DFT results

Calculations on the 8-formula-unit perovskite SrHfO3 cell containing 1 Al and 1 Ta in place of Hf atoms (lowest arrangement found, stress-free, space group P-1, pseudocubic axes a ≤ b ≤ c, single domain at 0 K and fixed strain) with DFT (LDA) (remark: the same calculation in r2SCAN+rVV10 missed its lab check) yield an avg. static dielectric constant κ of 36.7, a static εr (E ∥ a) of 34.6, a b-axis static k value of 37.6 and a static relative permittivity along the c axis of 37.9.

Calculations on an inhibitor layer of butylsilane (bound by SiH3(nBu) → SiC4H11* + ½ H2) on bare copper(111) (1.48 nm² periodic slab model) with r2SCAN+rVV10 (remark: this method missed its lab check on layers' densities and losses; a denser layer of further products may form) yield a maximum coverage before sites run out or added molecules gain over 0.8 eV less than the first of 6.1 molecules per nm².

Calculations on the reaction N-H* + Hf(OiPr)4 → N-Hf(OiPr)3* + iPrOH (Hf(OiPr)4 = tetraisopropoxohafnium) on β-Si3N4(0001) with 6.0 OH and 6.0 NH per nm² (1.50 nm² cell) with r2SCAN+rVV10 (remark: this method missed its lab check on barriers; a lower path may exist; the slab has a lower form) yield a reaction barrier from the adsorbed state of 1.19 eV and an apparent barrier (transition state vs. separated reactants) of -0.53 eV.

Calculations on single Hf adatom on a free-standing h-BN monolayer containing a divacancy (adatom binding site, substrate supercell of 70 atoms) with r2SCAN+rVV10 yield an E_HOMO − E_vac (atom side) of -3.50 eV and a LUMO energy referenced to vacuum at the atom-bearing face of -2.77 eV.

Calculations on splitting of CCHCC* into co-products CHC* and C2* on the (110) face of molybdenum with rev-vdW-DF2 yield a C–C separation in the transition state of the bond undergoing scission of 1.83 Å, a transition-state imaginary-mode wavenumber with immobile slab atoms, sign dropped of 280 1/cm, a net Bader charge of the adsorbate at the transition state of -2.39 e and a ZPE difference between transition state and initial state of -0.04 eV.

Calculations on Er-doped wurtzite AlN with Er on 33.3% of cation sites (cell and ions relaxed to zero stress, one Al32Er16N48 SQS cell, single ferroelectric domain) with hybrid DFT (HSE06) (remark: not checked against measurements) yield an elastic tensor component C11 of 266 GPa, an elastic tensor component C12 of 132 GPa, an elastic tensor component C13 of 123 GPa, an elastic tensor component C33 of 228 GPa and an elastic tensor component C44 of 82 GPa.

Calculations on a neutral C atom on P's site in (2×4) mixed-dimer phase of the bare InP(001) surface (2.77 nm² simulation cell) with RPBE//r2SCAN+rVV10 (remark: r2SCAN+rVV10 missed its lab check; a carrier lies partly on the slab's underside; includes a rearrangement of the surface) yield a segregation energy from the seventh atomic layer to the top atomic layer (negative if favourable) of 0.46 eV.

Calculations on erbium-doped HfO2 in the polar Pca2_1 phase, Er on 18.8% of cation sites with compensating V_O on 4.69% of O sites (0 GPa, Hf26Er6O61 quasirandom supercell, single configuration, single domain, 1-axis on the long axis, 3-axis on the polarization vector as defined from cubic fluorite) with hybrid DFT (HSE06) (remark: not checked against measurements; the polar phase is strongly distorted) yield an elastic tensor component C44 of 75 GPa, an elastic tensor component C55 of 58 GPa and an elastic tensor component C66 of 81 GPa.

Calculations on an isolated pair of neutral Ni and Kr atoms (lowest electronic state found, relative to the separate atoms) with scalar-relativistic CCSD(T) (remark: not checked against measurements) yield a V(r = 1.4 Å) of 16.27 eV, a V(r = 1.5 Å) of 10.14 eV, a V(r = 1.6 Å) of 6.255 eV, a V(r = 1.8 Å) of 2.524 eV, a V(r = 2.2 Å) of 0.581 eV and a V(r = 2.4 Å) of 0.315 eV.

With r2SCAN-D4//ωB97X-D3(BJ), we obtain for the gas-phase DI channel e⁻ + CoF(CO)3 → 2e⁻ + Co(CO)3⁺ + F (remark: not checked against measurements; a ground state's spin is unsure) a 0 K thermochemical threshold energy of 11.94 eV.

Calculations on a pair of neutral O and Ar atoms in vacuum (interaction energy as a fraction of the bare internuclear repulsion, lowest state identified) with scalar-relativistic r2SCAN (remark: not checked against measurements) yield a ratio of the interatomic potential to the unscreened nuclear Coulomb repulsion at 0.35 Å of 0.162, a ratio of the interatomic potential to the unscreened nuclear Coulomb repulsion at 0.4 Å of 0.134, a ratio of the interatomic potential to the unscreened nuclear Coulomb repulsion at 0.45 Å of 0.113, a ratio of the interatomic potential to the unscreened nuclear Coulomb repulsion at 0.5 Å of 0.0965, a ratio of the interatomic potential to the unscreened nuclear Coulomb repulsion at 0.6 Å of 0.0678 and a ratio of the interatomic potential to the unscreened nuclear Coulomb repulsion at 0.7 Å of 0.0445.

Calculations on the surface reaction HI(ads) → H(ads) + I(ads) on Al-terminated Al3Ta(110) with RPBE//rev-vdW-DF2 (remark: not checked against measurements) yield a ΔrE for separately adsorbed species of -1.33 eV.